{"compound": "anatase titanium(IV) oxide", "space_group": "I4_1/amd", "system": "substitutional Co on the Ti site (Co(Ti)), charge 0, spin 1/2, about C2v symmetry, nucleus: O with 2 Ti at 1.90 to 1.98 Å and 1 Co at 1.91 Å, 1.91 Å from the atom with the most spin, mean of 2 alike", "method": "DD-PBE0 on HSE06 geometries", "remark": "a lower, rearranged state exists", "isotropic ¹⁷O hyperfine coupling a [MHz]": 1.99, "axial ¹⁷O hyperfine coupling b (A∥ = a + 2b) [MHz]": 3.18, "quadrupole coupling eQVzz/h of ¹⁷O [MHz]": -4.91, "net spin on the atom (in its Voronoi cell) [electrons]": -0.028}
{"compound": "bare MgO(100)", "system": "reaction MgCl2(N2H4)* + N2H4(g) → MgCl2(N2H4)2* at a top Mg atom (originally bonded to 5 O), 1.41 nm² cell", "method": "ωB97M-V//r²SCAN+rVV10", "remark": "not checked against measurements; a state may be metastable", "reaction energy of the ligand's uptake [eV]": -1.20}
{"compound": "a free-standing (101) film of 8 cation layers cut from monoclinic (P21/c) Hf0.5Zr0.5O2", "system": "Hf and Zr in alternate planes, with 2 H2O taken up on each face per 41 Å² cell", "method": "r²SCAN+rVV10", "remark": "not checked against measurements; sensitive to the arrangement of H; the k-mesh can miss a band edge", "electron affinity (from the bulk band edge, mean of both faces) [eV]": 2.84}
{"compound": "I adsorbed on clean Cu(111), coverage 13.7 nm⁻²", "system": "removal of one surface atom as CuI2(g), surface unit cell of 0.66 nm²", "method": "RPBE//r²SCAN+rVV10", "remark": "not checked against measurements; a rebuilt layer, which a real surface needn't reach; an upper bound; r2SCAN+rVV10's magnetism here may be an artefact", "removal energy (at the easiest site found, with any ligands taken from the surface) [eV]": 1.01}
{"compound": "ScSi", "space_group": "Cmcm", "system": "randomly placed Si vacancies, 6.2 per 100 lattice sites, or 12% of the Si sites, begun with parallel moments", "method": "PBEsol", "remark": "from only two cells; relaxed without spin", "root-mean-square displacement of the atoms from their lattice sites [Å]": 0.05, "largest principal strain against the perfect crystal at equal volume (in any cell, uncertain by up to 2 points) [%]": 1.2}
{"compound": "clean Ir(111)", "system": "surface Ir atom (bonded to 9 Ir, and to C of the adsorbate; 0.1 Å above the adsorbate-free surface's top heavy atom; one of 2 alike) beside the adsorbed product of the step Et* → CH2=CH2* + H* (earlier: Et is adsorbed alone), adsorbate coverage of 0.98 per nm²", "method": "r²SCAN ΔSCF on r²SCAN+rVV10 geometries", "remark": "the product may have lower forms", "core-level Ir 4f7/2 binding energy (from the Fermi level, calibrated to one measured line) [eV]": 60.44, "core-level Ir 4f7/2 binding-energy shift (relative to the substrate's own line) [eV]": -0.37, "initial-state part of the Ir 4f7/2 shift (relative to the substrate's own line) [eV]": -0.47, "final-state (screening) part of the Ir 4f7/2 shift (relative to the substrate's own line) [eV]": 0.10}
{"compound": "splitting of the Si–F bond in Si(SiH3)3–F (a cluster mimicking Si after halogen-based etching) by molecular water under aqueous conditions", "system": "model with 2 extra explicit waters, reacting associatively in pure water", "method": "LC-ωPBE-D3(BJ)/SMD//B3LYP-D4", "remark": "this method missed its lab check", "Gibbs energy barrier at 25 °C (largest rise from the reactants or any minimum reached first) [kJ/mol]": 83.2, "log10 of the Eyring rate per bond in s⁻¹ (25 °C, in pure water)": -1.8}
{"compound": "bixbyite yttrium sesquioxide", "system": "Ca-N pair (Ca(Y)–N(O)), most stable configuration of each charge state", "method": "HSE06", "remark": "the supercell may bias an open shell's anisotropy; not checked against measurements", "change in formation energy at a hydrostatic volume change of -1.5% (charge +2, Fermi level at the valence band top) [meV]": 122, "change in formation energy at a hydrostatic volume change of +1.5% (charge +2, Fermi level at the valence band top) [meV]": -129, "change in formation energy at -2% biaxial strain in the (001) plane in the most favourable orientation (charge +2, Fermi level at the valence band top) [meV]": 52, "change in formation energy at +2% biaxial strain in the (001) plane in the most favourable orientation (charge +2, Fermi level at the valence band top) [meV]": -174, "change in formation energy at -1% strain under uniaxial stress along [110] in the most favourable orientation (charge +2, Fermi level at the valence band top) [meV]": -23, "change in formation energy at +1% strain under uniaxial stress along [110] in the most favourable orientation (charge +2, Fermi level at the valence band top) [meV]": -40}
{"compound": "ordered AlSb0.125As0.875", "space_group": "F-43m", "system": "substitutional H on the As site (H(As)), ordered alloy, 24g, Al×4 at 2.47 Å on average", "method": "DD-RSH-CAM", "distance from the H atom to its nearest neighbour, Al (charge +2) [Å]": 1.83, "displacement of the H atom from the lattice site (charge +2) [Å]": 1.12, "distance from the H atom to its nearest neighbour, Al (charge 0) [Å]": 1.88, "displacement of the H atom from the lattice site (charge 0) [Å]": 1.33, "distance from the H atom to its nearest neighbour, Al (charge -1) [Å]": 1.63, "displacement of the H atom from the lattice site (charge -1) [Å]": 1.20}
{"compound": "the aqueous reaction Si(NH2)3(OSiF3) + H3PO4 → Si(OH)(NH2)3 + SiF3(OP(O)(OH)2)", "system": "undissociated molecules at 1 mol/L in pure water, no explicit solvent", "method": "LC-ωPBE-D3(BJ)/SMD//B3LYP-D4", "remark": "checked against only a few measurements", "Gibbs energy of reaction at 25 °C [kJ/mol]": 35.5}
{"compound": "wurtzite BeO with 41.7% Mg on the cation sublattice", "system": "no applied stress, one quasirandom Be28Mg20O48 supercell, lowest-energy route found for polarity inversion of 48 f.u., path unconstrained", "method": "HSE06 on r²SCAN+rVV10 geometries", "remark": "not checked against measurements; the saddle is unconfirmed", "switching barrier [meV per formula unit]": 21.1}
{"compound": "amorphous SiO2 with 4.1 OH per nm²", "system": "V atom (in ClOV; bonded to O and Cl, and to 2 O of the surface) of the adsorbed product of the step O-H* + O-VOCl2* → (O)2VOCl* + HCl (earlier: VOCl3 binds at O-H and loses Cl as HCl), coverage 0.69 per nm²", "method": "PBEsol ΔSCF on r²SCAN+rVV10 geometries", "remark": "its lab check passed, but had no case like this; one small patch, and a learned potential made the glass; the surface is metastable, as it has a lower form; its calibration, in a metal, may not carry over; the product may have lower forms; less sure, as electrons probably drifted into a level that the hole pulls down; less sure for a transition metal in a compound", "core-level V 2p3/2 binding energy (from the vacuum level of the adsorbate-free surface, calibrated to one measured line) [eV]": 523.35}
{"compound": "gas-phase dissociative ionization e⁻ + V(NtBu)F3 → VF3 + NtBu⁺ (rearranged) + 2 e⁻", "method": "ωB97M-V//ωB97X-D3(BJ)", "remark": "not checked against measurements; the double hybrid and the other functionals disagree", "thermochemical threshold energy at 0 K [eV]": 9.36}
{"compound": "Ni2Al3", "space_group": "P-3m1", "system": "vacancy-mediated migration of Mg, Mg substituting for Ni together with an Ni vacancy as the initial state, whose lowest-energy solute-vacancy complex places Mg on an Al site", "method": "PBEsol on r²SCAN geometries", "remark": "not checked against measurements; an upper bound; activation energies built on it missed their lab check", "migration barrier (within the (001) plane) [eV]": 2.36, "upper bound on the migration barrier (in all three dimensions) [eV]": 3.12, "top of the highest hop in which the guest moves (above the lowest guest-vacancy pair) [eV]": 1.52}
{"compound": "baddeleyite-type hafnium(IV) oxide", "system": "La-Li pair (La(Hf)–Li(i)), charge 0, atom: Hf with 7 O at 2.00 to 2.40 Å and 1 Li at 2.50 Å, 2.5 Å from the defect", "method": "r²SCAN ΔSCF", "remark": "such values missed their lab check, which had only other elements; the frozen core may make Hf's shifts 10 to 20% too large", "core-level Hf 4f binding-energy shift (relative to the perfect crystal) [eV]": -0.10, "initial-state part of the Hf 4f shift (relative to the perfect crystal) [eV]": -0.09, "final-state (screening) part of the Hf 4f shift (relative to the perfect crystal) [eV]": -0.01}
{"compound": "reaction Ti(N(CH3)2)3(Cp)* → Ti(CH3NCH2)(N(CH3)2)2(Cp)* + H* on N/Ti-terminated TiN(100)", "method": "optB88-vdW//rev-vdW-DF2", "remark": "this method puts whole depositions too far uphill", "reaction energy (each species adsorbed separately) [eV]": -0.16}
{"compound": "R3m phase of InGaZnO4 with lead impurities occupying 6.25% of the gallium lattice sites (7.7×10²⁰ per cm³)", "system": "Ga/Zn layer-ordered crystal, periodic neutral dopants, pristine r2SCAN cell, no SOC", "method": "TASK on r²SCAN geometries", "remark": "not checked against measurements", "band velocity relative to the undoped band's (corrected for the array's band folding, conduction band, at the level that one electron per dopant would reach)": 0.93, "spectral weight kept by the unfolded band (conduction band, at the level that one electron per dopant would reach) [%]": 82, "share of the band on Pb (conduction band, at the level that one electron per dopant would reach) [%]": 2.8, "share of the band on the replaced atom before doping (conduction band, at the level that one electron per dopant would reach) [%]": 1.1}
{"compound": "amorphous In-Ga-Zn oxide (In:Ga:Zn = 2:1:2)", "system": "O atom (bonded to 1 In, 1 Ga and 1 Zn; 3.85 Å from the defect) at an O vacancy (charge +2; the missing O was bonded to 1 In, 1 Ga and 1 Zn; nearest metals Ga at 1.9 Å, Zn at 2.0 Å, In at 2.6 Å, Ga at 3.3 Å and Ga at 3.3 Å)", "method": "r²SCAN", "remark": "not checked against measurements; a learned potential made the glass; includes a lasting rearrangement of the glass; without the cell's charged background, about 0.2 eV higher per unit of positive charge; with the core hole its sign may differ", "initial-state O 1s binding-energy shift (relative to its element's mean in the defect-free film) [eV]": 0.08, "initial-state O 1s binding-energy shift (relative to the same atom without the defect) [eV]": 0.34}
{"compound": "wurtzite Al0.67Sc0.33N(0001) thin-film capacitor with its top and bottom Pt(111) electrodes shorted together", "system": "film 8 cation layers thick, zigzag-chain ordering of the rarer cation, fcc Pt coherently strained to the film, abrupt monodomain model, top electrode's interface-facing metal layer fully substituted by Al, P pointing toward the bottom interface", "method": "RPBE on r²SCAN+rVV10 geometries", "remark": "not checked against measurements; an electrode reconstructed", "shift of the top interface's electron barrier from the unmodified interface's [eV]": 0.26}
{"compound": "Bi3SbTe6", "space_group": "R-3m", "system": "C on Te's site, an ordered alloy, on the 6c site with 3 Bi neighbours at a mean 3.07 Å", "method": "r²SCAN+rVV10", "remark": "this charge state isn't settled", "Bader charge of the C atom (defect charge +2) [e]": -1.14, "Bader charge of the C atom (defect charge -1) [e]": -1.02, "Bader charge of the C atom (defect charge -2) [e]": -1.21}
{"compound": "F/AlN(0001) at θ = 0.75 F per surface Al", "system": "N atom (bonded to 2 H and C, and to Al of the surface; donating 2 H bonds to F) of intact adsorbed aniline, adsorbate coverage of 1.00 per nm²", "method": "r²SCAN ΔSCF on r²SCAN+rVV10 geometries", "remark": "its lab check passed, but had no case like this; the slab has an unscreened polarization field; the slab's own field lowers the top's lines by roughly 0.55 eV against the substrate's; a bond of the surface opens", "core-level N 1s binding energy (from the vacuum level of the adsorbate-free surface, calibrated to one measured line) [eV]": 407.00, "core-level N 1s binding-energy shift (relative to the substrate's own line) [eV]": 3.67, "initial-state part of the N 1s shift (relative to the substrate's own line) [eV]": 2.58}
{"compound": "Pd2Si", "space_group": "P-62m", "system": "Pt migration by the vacancy mechanism, on Pd's site, paired with a vacancy of Pd", "method": "PBEsol on r²SCAN geometries", "remark": "the same calculation in r2SCAN missed its lab check", "activation energy of diffusion at a fixed vacancy concentration [eV]": 1.21}
{"compound": "Rh(acac)(CO)* dissociation on Rh(100) (forming Rh(CO)* + acac*)", "system": "acac: acetylacetonate", "method": "harmonic transition-state theory on r²SCAN+rVV10//rev-vdW-DF2", "remark": "the same calculation in rev-vdW-DF2 missed its lab check on barriers", "log10 of the forward rate constant in s⁻¹ (200 °C)": 4.8, "log10 of the forward rate constant in s⁻¹ (300 °C)": 6.2, "log10 of the forward rate constant in s⁻¹ (400 °C)": 7.2, "log10 of the backward rate constant in s⁻¹ (300 °C, per site at unit coverages)": 9.3}
{"compound": "Os2Al3", "space_group": "I4/mmm", "system": "free-standing 0.22 nm thick (110) film, 1 atomic layer", "method": "PBEsol on rescaled r²SCAN geometries", "largest atomic magnetic moment [μB]": 0.90, "lowest atomic magnetic moment (negative if opposed to the largest) [μB]": 0.00, "net sum of the atomic magnetic moments (per 5-atom cell) [μB]": 1.80}
{"compound": "V_O in an Mo(110)/m-HfO2(010)/Mo(110) stack", "system": "4-fold Hf-coordinated site in m-HfO2, 6.7 Å from the electrode's outermost plane at interface 1, 9.4×10¹³ cm⁻²", "method": "HSE06", "remark": "one site in one model; not checked against measurements", "formation energy at the electrode's Fermi level (against O2 molecules) [eV]": 6.47, "scavenging energy to move this site's O into the electrode (negative if favourable) (between the electrode's inner atoms) [eV]": 5.99, "energy to move this site's O to the nearer interface (negative if favourable) [eV]": 2.06}
{"compound": "adsorbate-free GaN(10-10)", "system": "ordered monolayer of the carboxylic acid C19H38O2 (R-COOH → RCOO* + H*, R = octadecyl, H* on a surface anion), molecular coverage 2.43 nm⁻², 2 per periodic cell", "method": "BEEF-vdW on rev-vdW-DF2 geometries", "remark": "not checked against measurements", "reaction energy per molecule (from the uncoated surface and the gas, negative if favourable) [eV]": -4.28}
{"compound": "added nitrogen atom in amorphous Mo2C", "system": "one supercell, highest-energy transition state of the easiest percolating path, with Mo atoms at 1.87, 1.98 and 2.05 Å, ZPE not included", "method": "PBEsol on rescaled r²SCAN geometries", "remark": "not checked against measurements; a saddle's energy may be too low, if the glass itself settled; for H in metallic glasses such barriers are mostly above the measured ones; a learned potential made the glass", "activation energy of permeation (per atom, from N2 gas) [eV]": 1.30}
{"compound": "amorphous oxide of Ga and Zn in the atomic ratio 2:1", "system": "O atom (neighbours Zn at 1.83 Å (which has 3 O), Zn at 1.87 Å (4 O), Zn at 1.89 Å (4 O)), no defects, quench #6", "method": "HSE06 ΔSCF on r²SCAN geometries", "remark": "not checked against measurements; a learned potential made the glass", "core-level O 1s binding-energy shift (relative to its element's mean in the defect-free film) [eV]": -1.14}
{"compound": "gas-phase reaction TiI4 + CH3CH2OH → Ti(CH3CH2O)I3 + HI", "method": "PBE0-D3(BJ)//ωB97X-D3(BJ)", "remark": "the same calculation in ωB97M-V missed its lab check on transition metals' reaction enthalpies", "reaction enthalpy at 298 K [kJ/mol]": -27.1}
{"compound": "(50-53) twin grain boundary in WC-structure TaN", "method": "r²SCAN", "remark": "not checked against measurements; a lower structure may exist; the cut leaves faces that lie above the crystal's plain ones", "work of separation [J/m²]": 3.89}
{"compound": "Ti-doped antipolar orthorhombic Pbca ZrO2 with 12.5% of the cation sites occupied by Ti", "system": "on a (111) polar-phase template at 0% epitaxial strain, in its own energetically favored orientation, one Zr28Ti4O64 quasirandom configuration", "method": "HSE06 on r²SCAN+rVV10 geometries", "remark": "not checked against measurements", "highest filled level relative to the polar Pca21 film's (aligned at the anions) [eV]": -0.08, "lowest empty level relative to the polar Pca21 film's (aligned at the anions) [eV]": -0.14}
{"compound": "surface reaction SiH4(a) → SiH3(a) + H(a) on the Si termination of Mo3Si(110) in the presence of 17.7 preadsorbed Si atoms per nm²", "system": "1.35 nm² surface supercell", "method": "RPBE//rev-vdW-DF2", "remark": "the saddle has no imaginary mode on a rigid slab; the search may have missed a lower arrangement of the layer; it binds differently on the clean surface", "energy of the transition state less that on the clean surface, both relative to the gas [eV]": 1.68}